Simulation summary

CpH/Ir(211) by rev-vdW-DF2 (remark: this method missed its lab check) -> adsorption energy (negative values indicate binding) -3.32 eV, energy of formation from CH₄(g) and H₂(g) 2.68 eV